* capacitor at V = 0 (film: wurtzite Al₀.₆₇Sc₀.₃₃N (0001), both electrodes: TiN (111) with Ti termination), 8 cation planes thick, ordered alloy with zigzag chains of the rarer cation, rock-salt TiN strained to fit the film, abrupt single-domain model, with 1 N added for each outermost cation at its top interface, polarized toward the top interface, at the interface that the polarization points toward: r2SCAN+rVV10 (remark: not checked against measurements; the electrode is strained by up to 5.6%) areal density of N(film)–Ti(electrode) contacts 32.6 per nm², min. contact length (film N to electrode Ti) 1.91 Å, average N(film)–Ti(electrode) bond length 1.97 Å, areal density of Al(film)–Ti(electrode) contacts 10.9 per nm², min. contact length (film Al to electrode Ti) 3.09 Å, average Al(film)–Ti(electrode) bond length 3.19 Å
* Nb₃Ru₅B₂ (P4/mbm), DFT-r2SCAN optimised crystal structure: r2SCAN + Boltzmann transport with a constant mean free path (remark: this method missed its lab check; so anisotropic that a polycrystal's value can lie far from the mean) single-band carrier concentration at 295 K from the absolute value of the mean R_H 0.222 ×10²² cm⁻³
* amorphous In-Zn oxide (In:Zn = 2:1), O atom (bonded to 2 In and 2 Zn at 1.93 to 2.39 Å), defect-free, quenched sample 1: HSE06 on r2SCAN geometries (remark: such values missed their lab check; a learned potential made the glass) C_Q (e²qQ/h) of ¹⁷O 1.27 MHz
* wurtzite ZnO (P63mc), N on O's site next to N on O's site, charge +1, spin 1/2, about C1 symmetry, nucleus: Zn with 2 O at 1.98 to 2.00 Å, 1 N at 2.10 Å and 1 Zn at 2.57 Å, 2.81 Å from the atom with the most spin: HSE06 (remark: this charge is never the stable one) C_Q(⁶⁷Zn) 22.7 MHz, asymmetry of the EFG tensor 0.41, net unpaired spin inside the atomic Voronoi polyhedron 0.033 electrons, local s-channel spin population (PAW-sphere projection) 0.003 electrons, site-projected net spin of p character (PAW sphere) 0.022 electrons, N_d↑ − N_d↓ in the atom's PAW sphere 0.004 electrons
* the gas-phase dissociative ionization e⁻ + Si(NMe2)(OH) → Si(NMe2) + OH⁺ + 2 e⁻: PBE0-D3(BJ)//ωB97X-D3(BJ) (remark: not checked against measurements) thermodynamic threshold energy at 0 K 17.90 eV
* bare Ru(0001), O atom (bonded to 3 Ru of the surface) of the adsorbed product of the step RuO4 → RuO3* + O*, coverage 0.99 per nm²: r2SCAN ΔSCF on r2SCAN+rVV10 geometries (remark: not checked against measurements; the product may have lower forms) O 1s core-level shift (CLS) from O bound to Ru in gas-phase RuO₄ after conversion to the vacuum scale by adding the adsorbate-free surface's work function -3.99 eV, initial-state term of ΔE_B(O 1s) relative to O attached to Ru in RuO₄ gas, after adding the work function Φ of the adsorbate-free surface -0.65 eV, final-state relaxation contribution to the O 1s chemical shift from oxygen bonded to ruthenium in the free RuO₄ molecule, vacuum-referenced by adding the adsorbate-free surface's work function -3.34 eV
* Au_6 cluster on TiN(111) with O at 100% of the next-layer N sites, adsorbed without reacting with the surface: RPBE (remark: the same calculation in r2SCAN+rVV10 missed its lab check; a larger cell may hold a lower, longer shape; an idealized termination) energy of the heaped or upright form less the flat-lying form 0.02 eV
* single gas-phase pair of neutral Ni and Ga atoms, lowest-energy state found, zero impact parameter, as a function of c.m. collision energy: scalar-relativistic ωB97M-V (remark: not checked against measurements) distance of closest approach at 1 eV 1.740 Å, distance of closest approach at 3 eV 1.623 Å, distance of closest approach at 10 eV 1.436 Å, distance of closest approach at 30 eV 1.229 Å, distance of closest approach at 100 eV 0.990 Å, distance of closest approach at 300 eV 0.771 Å
* a-Ga-Zn-O (cation ratio Ga:Zn = 1:2), Ga atom (neighbours O at 1.80, 1.82 and 1.87 Å; H at 1.69 Å; nearest metal Zn at 3.08 Å; 1.69 Å from the defect) at an O vacancy holding two H (charge +2; as one H on metal and a hydroxyl; the missing O was bonded to 2 Ga and 1 Zn; nearest metals Ga at 1.8 Å, Ga at 1.9 Å, Zn at 2.3 Å, Zn at 2.7 Å and Zn at 3.6 Å): r2SCAN ΔSCF (remark: not checked against measurements; a learned potential made the glass; without the cell's charged background, about 0.2 eV higher per unit of positive charge) Ga 2p binding energy relative to the average for gallium in the defect-free film 0.94 eV
* polar orthorhombic (Pca21) HfO2 with Ba on 3.12% of the cation sites and compensating vacancies on 1.56% of the O sites, clamped to the polar phase's (001) plane at -3% biaxial strain, in its own lowest orientation, one quasi-random Hf31BaO63 cell: PBEsol (remark: not checked against measurements) energy relative to the polar o-phase (Pca2_1) film -59.7 meV per formula unit
* CaCu4In (F-43m): PBEsol (remark: not checked against measurements) dimensionless electron–phonon coupling λ_el-ph 0.313, electron–phonon transport coupling parameter 0.310, logarithmic average phonon frequency ω_log 14.6 meV
* NH3 adsorbed on Si-terminated CoSi2(111): rev-vdW-DF2 d(N_ads–Si_surf), shortest 1.99 Å, N–H bond distance in the adsorbate 1.03 Å
* (001)-(2×1) surface of Si, clean away from the reaction site, reaction CH2* → CH* + H* (decomposition of an adsorbed fragment; the group's H moves to a surface Si atom that is bonded to its site) bridging neighbouring atoms of two dimers in one row (Si and Si), periodic surface cell, 2.36 nm²: r2SCAN+rVV10 ZPVE correction to the activation barrier -0.17 eV
* In-Ga-Zn oxide (amorphous, 4:2:3 metal atomic ratio), In atom (bonded to 4 O; 3.99 Å from the defect) at an O vacancy holding one H (charge -1; as H on metal; the missing O was bonded to 2 In and 1 Ga; nearest metals In at 1.9 Å, In at 2.1 Å, Ga at 2.9 Å, In at 3.1 Å and Ga at 3.2 Å): r2SCAN (remark: such values missed their lab check, which had only other elements; a learned potential made the glass; it may ionize in a larger cell; metals trap two of the electrons, and in HSE06 such forms are almost never as stable as charge +1; includes a lasting rearrangement of the glass) C_Q (e²qQ/h) of ¹¹⁵In 367 MHz, asymmetry η_Q of the quadrupole coupling tensor 0.48
* amorphous In-Ga-Zn oxide (In:Ga:Zn = 3:1:2), In atom (bonded to 5 O; 2.77 Å from the defect) at interstitial H (charge -1; as H on metal; nearest metals In at 1.8 Å, In at 2.0 Å, In at 2.8 Å, In at 3.0 Å and In at 3.4 Å): HSE06 on r2SCAN geometries (remark: such values missed their lab check, which had only other elements; a learned potential made the glass; usually not the lowest form at this charge; includes a lasting rearrangement of the glass) C_Q (e²qQ/h) of ¹¹⁵In -233 MHz
* antipolar o-Hf₀.₅Zr₀.₅O₂ (210) film (Pbca, freestanding, 7 cation layers thick), Miller indices referred to a 10.0 × 5.2 × 5.1 Å cell, alternating Hf and Zr planes, clean surface: r2SCAN+rVV10 (remark: not checked against measurements) tensile surface stress along the 5.06 Å in-plane lattice vector (compression negative) -1.92 N/m, surface stress component perpendicular to the 5.06 Å axis (positive in tension) 3.54 N/m, absolute off-diagonal component of the surface stress tensor, with one axis along the 5.06 Å cell edge 0.00 N/m
* bare Mo(110) slab, F atom (bonded to 3 Mo of the surface) of the adsorbed product of the step WF5* → WF4* + F* (earlier: WF6 dissociates at its bond to F), adsorbed at an areal density of 0.89/nm²: RPBE ΔSCF on r2SCAN+rVV10 geometries (remark: its lab check passed, but had no case like this; the product may have lower forms) F 1s binding energy (referenced to the Fermi level, calibrated to one measured line) 684.60 eV
* nickel monoaluminide (NiAl) (Pm3̄m), mode I cleavage on (310), both surfaces Ni–Al terminated, initial interplanar distance 0.90 Å at the cleavage plane: r2SCAN bonds cut per unit area of the cleavage plane 77.3 per nm², constrained (uniaxial-strain) modulus M normal to the plane 267 GPa
* glassy InGaZnO₄, Zn atom (neighbours O at 1.92, 1.99, 2.25 and 2.37 Å; H at 1.72 Å; nearest metal Ga at 3.03 Å; 1.72 Å from the defect) at an O vacancy holding one H (charge +1; as H on metal; the missing O was bonded to 3 In and 1 Zn; nearest metals Zn at 2.1 Å, In at 2.1 Å, In at 2.6 Å, In at 2.8 Å and Ga at 3.0 Å): r2SCAN (remark: such values missed their lab check; a learned potential made the glass; the structure isn't a minimum in HSE06) C_Q (e²qQ/h) of ⁶⁷Zn 24.1 MHz, asymmetry η_Q of the quadrupole coupling tensor 0.24
* initially bare Ge(100), with buckled dimers (p(2×2)), after adsorbing 3.1 Br per nm², reaction HBr(g) → Br(surface) + 1/2 H2(g), 1.28 nm² cell: RPBE//r2SCAN+rVV10 (remark: r2SCAN+rVV10 missed its lab check on metals) mean reaction energy between zero coverage and this coverage -1.04 eV
* gas-phase dissociative ionization e⁻ + SnCl2(NMe3) → SnCl2 + NMe3⁺ + 2 e⁻: ωB97M-V//ωB97X-D3(BJ) (remark: not checked against measurements) thermodynamic threshold energy at 0 K 8.89 eV
* 4H-silicon carbide (P6₃mc), gallium incorporated on the carbon sublattice, polytype 4H, C h-site, defect charge +1, spin 2S = 2, no carrier-phonon scattering, N_def = 1×10²⁰ cm⁻³: HSE06 (partly with r2SCAN force constants) + T-matrix and Boltzmann transport (remark: the same calculation in r2SCAN missed its lab check on dopants that give free carriers; the defect's scattering is probably a little low; leaves out scattering by the defect's spin or reorientation; from a small supercell, whose images affect the defect strongly) phonon thermal conductivity normal to the c-axis at 300 K 151 W/(m K), phonon thermal conductivity parallel to the c-axis at T = 300 K 136 W/(m K)
* perovskite (SrTiO₃)_8 containing 5 substitutional Ca at Sr positions, single quasirandom supercell, fully relaxed at zero pressure, Pm phase, pseudocubic lattice parameters a ≤ b ≤ c: LDA (remark: not checked against measurements; the perovskite cell's tilts and polarity may come from its cation order; the cell is polar, so this may be a frozen ferroelectric's response; omits the quantum motion that keeps real SrTiO3 non-polar; includes local shifts around the defects) ionic polarization calculated from formal charges 10.0 μC/cm²
* *SiF₃CH₃ → *SiF₂CH₃ + *F over Ir(111): harmonic transition-state theory on RPBE//rev-vdW-DF2 base-10 logarithm of the per-site reverse rate constant in s⁻¹ at 300 °C and unit coverages 8.0, log10 of the reactive sticking probability at 300 °C -18.4
* a Si dangling bond (backed by two O and one Si) near the interface of SiO2 on Si(110), 1.4 Å into the amorphous SiO2 from interface 1, total charge 0, reaction: Si-H + HF → Si-F + H2: r2SCAN + transition-state theory with a kT/h prefactor (remark: one path at one site in one model; the products have a lower arrangement; not checked against measurements) log10 of the ZPE-corrected reverse rate constant in s⁻¹ at 125 °C -12.8, log10 of the ZPE-corrected reverse rate constant in s⁻¹ at 400 °C -2.1
* gas-phase ion-pair process e⁻ + CF₃SH → CF₃⁺ + SH⁻ + e⁻, parent molecule: trifluoromethanethiol: CCSD(T)//ωB97X-D3(BJ) (remark: not checked against measurements) thermodynamic threshold energy at 0 K 10.06 eV
* SiClF* → SiCl* + F* on Si/Ti-terminated Ti₅Si₃(0001): harmonic transition-state theory on RPBE//rev-vdW-DF2 (remark: its magnetic state may differ from rev-vdW-DF2's; the program warned about an electronic state; the barrier may be too low, as DFT didn't follow the whole path) base-10 logarithm of the per-site reverse rate constant in s⁻¹ at 300 °C and unit coverages 5.6
* bixbyite indium sesquioxide (Ia3̄), yttrium incorporated on the indium sublattice, Wyckoff position 24d, 6 O neighbors, mean distance 2.19 Å, chemical potentials referenced to the elemental phases (Δμ_i = 0): r2SCAN with HSE06 band edges (remark: not checked against measurements) midgap formation energy -4.73 eV, defect charge state q (E_F at midgap) 0.00 e
* In-Ga-Zn oxide (amorphous, 1:1:2 metal atomic ratio), Ga atom (neighbours O at 1.85, 1.88 and 1.90 Å; nearest metal Ga at 3.14 Å; 1.73 Å from the defect) with the most spin in its sphere at an O vacancy (charge +1; the missing O was bonded to 2 Ga and 1 Zn; nearest metals Ga at 1.7 Å, Ga at 2.2 Å, Ga at 3.1 Å, Zn at 3.3 Å and Zn at 3.4 Å): HSE06 on r2SCAN geometries (remark: not checked against measurements; a learned potential made the glass; this method's Ga and In couplings were 30 to 70% too small in two measured radicals; the isotropic part lacks core polarization; this form is never the stable one in HSE06) ⁶⁹Ga isotropic hyperfine coupling constant 1529 MHz, ⁶⁹Ga hyperfine tensor principal component with the smallest absolute value 1475 MHz, principal ⁶⁹Ga HFCC (middle in magnitude) 1477 MHz, principal value of A(⁶⁹Ga) with the largest magnitude 1635 MHz
* α-quartz silicon dioxide, complex of a fluorine interstitial and sulfur incorporated on the oxygen sublattice, charge +1, atom: Si with 3 O at 1.58 to 1.59 Å and 1 S at 2.23 Å, 2.2 Å from the defect: r2SCAN ground-state Bader charge of Si 3.13 e, Si Bader charge variation ΔQ with respect to the perfect lattice -0.10 e
* the reactant complex of the gas-phase oxidative addition RhCl(PF3) + CH4 → RhH(CH3)Cl(PF3), triplet: ωB97X-D3(BJ) (remark: a structure keeps a stray imaginary mode) entropy with respect to the infinitely separated reactants (298 K, 1 bar) -88.4 J/(mol K), Hirshfeld fragment charge (first reactant) -0.05 e, net spin population on the first reactant fragment 1.94
* a-Si₃N₄ with 4.3 NH₂/nm² and 4.3 NH/nm², reaction [C5H7O2]* + Hf(NO3)4 → NO3* + [C5H7O2]Hf(NO3)3 at a full inhibitor layer of acetylacetone (enol) (bound by Hacac + NH2* → C5H7O2* + NH3; 3.4 per nm²), less one molecule per cell,, simulation cell cross-section 1.16 nm²: optB88-vdW//r2SCAN+rVV10 (remark: not checked against measurements; its edge-sharing tetrahedra may be unusually reactive; one patch of a glass that a learned potential made; the separated products may be too high; the slab has a lower form) reaction energy between isolated reactants and isolated products -0.41 eV